{"formula": "gamma-cobalt(II) metavanadate(010)", "sg": "P-1, No. 2", "case": "O (out of 3 O) termination above 2 O (out of 3 O) and V, from the bulk band edges", "xc": "r2SCAN+U", "electron affinity (EA) [eV]": 5.6}
{"formula": "ScRhO3(001)", "sg": "P2_1/c, No. 14", "case": "a half layer of O termination above Sc, Sc, 2 O, 2 O, 4 Rh, 2 O, 2 O, Sc, Sc and 4 O, from the bulk band edges", "xc": "HSE06", "electron affinity (EA) [eV]": 2.8}
{"formula": "orthorhombic perovskite scandium chromite(001)", "case": "O termination above 2 O and Sc, from the bulk band edges", "xc": "r2SCAN+U", "electron affinity (EA) [eV]": 2.3}
{"formula": "CaMgGe2O6(010)", "sg": "C2/c, No. 15", "case": "2 O termination above Ca, from the bulk band edges", "xc": "HSE06", "electron affinity (EA) [eV]": 3.3}
{"formula": "AsS2", "sg": "P-1", "case": "(010) surface, ending in S over S and As, from the bulk band edges", "xc": "HSE06", "electron affinity (EA) [eV]": 3.8}
{"formula": "Gd3RuO7(101)", "sg": "Cmcm, No. 63", "case": "a half layer of O termination above O and O, from the bulk band edges", "xc": "HSE06", "electron affinity (EA) [eV]": 4.6}
{"formula": "zinc-blende cadmium(II) selenide(110)", "case": "CdSe termination above CdSe, from the bulk band edges", "xc": "r2SCAN+rVV10", "electron affinity (EA) [eV]": 5.0, "expt.": "CdSe (P63mc): electron affinity = 4.95 eV (approximate value)"}
{"formula": "Cu2NiMn3O8", "sg": "R-3m", "case": "(10-11) surface, ending in half a plane of Mn over Cu, from the bulk band edges", "xc": "HSE06", "electron affinity (EA) [eV]": 3.0}
{"formula": "Sr6Y2Al4O15", "sg": "C2", "case": "(001) surface, ending in SrO over Sr, from the bulk band edges", "xc": "HSE06", "electron affinity (EA) [eV]": -0.7}
{"formula": "johachidolite (CaAlB3O7)", "case": "(110) slab, a half layer of BO termination above O, from the bulk band edges", "xc": "HSE06", "electron affinity (EA) [eV]": 1.9}
{"formula": "Mg2CdZnS4(101)", "sg": "I-42m, No. 121", "case": "a half layer of Mg termination above S, from the bulk band edges", "xc": "HSE06", "electron affinity (EA) [eV]": 3.2}
{"formula": "CuNbO3F(100)", "sg": "P-1, No. 2", "case": "F termination above CuNbO2, from the bulk band edges", "xc": "HSE06", "electron affinity (EA) [eV]": 4.8}
{"formula": "Ba2MgTeO6(110)", "sg": "Fm-3m, No. 225", "case": "2 O termination above Ba2MgTeO2, from the bulk band edges", "xc": "HSE06", "electron affinity (EA) [eV]": 3.3}
{"formula": "Cu2Ga2TeSe3(110)", "sg": "C2, No. 5", "case": "Cu termination above Se, from the bulk band edges", "xc": "HSE06", "electron affinity (EA) [eV]": 4.0}
{"formula": "Cs2PdI2Br4(101)", "sg": "I4/mmm, No. 139", "case": "I termination above I, from the bulk band edges", "xc": "HSE06", "electron affinity (EA) [eV]": 5.2}
{"formula": "cadmium monosulfide(21-30)", "sg": "P6_3mc, No. 186", "case": "a half layer of CdS termination above CdS, from the bulk band edges", "xc": "r2SCAN+rVV10", "electron affinity (EA) [eV]": 4.8, "expt.": "CdS (wurtzite, P63mc): electron affinity = 4.73 eV"}
{"formula": "lanthanum diarsenide(12-1)", "sg": "P2_1/c, No. 14", "case": "La termination above LaAs3, from the bulk band edges", "xc": "r2SCAN+rVV10", "electron affinity (EA) [eV]": 3.4}
{"formula": "C14H20CuN4O12Zn(10-2)", "sg": "P-1, No. 2", "case": "a half layer of H4O2 termination above HO, from the bulk band edges", "xc": "r2SCAN+rVV10", "electron affinity (EA) [eV]": 3.8}
{"formula": "BaB2S4(10-14)", "sg": "R-3c, No. 167", "case": "S termination above Ba, from the bulk band edges", "xc": "HSE06", "electron affinity (EA) [eV]": 2.8}
{"formula": "Y3Au3Sb4(100)", "sg": "I-43d, No. 220", "case": "2 Sb termination above Y2Au2, from the bulk band edges", "xc": "HSE06", "electron affinity (EA) [eV]": 3.8}
{"formula": "Rb2ZnH4(100)", "sg": "Pnma, No. 62", "case": "Rb termination above H, from the bulk band edges", "xc": "HSE06", "electron affinity (EA) [eV]": -0.3}
{"formula": "Sr2Cu2ZnO2S2(101)", "sg": "I4/mmm, No. 139", "case": "ZnO termination above S, from the bulk band edges", "xc": "r2SCAN", "electron affinity (EA) [eV]": 3.1}
{"formula": "gamma-Y2Si2O7", "sg": "P21/c", "case": "(011) surface, ending in YO over O, from the bulk band edges", "xc": "r2SCAN", "electron affinity (EA) [eV]": 0.7}
{"formula": "tetraindium tritelluride(120)", "sg": "Pnnm, No. 58", "case": "a half layer of Te termination above In, from the bulk band edges", "xc": "HSE06", "electron affinity (EA) [eV]": 4.2}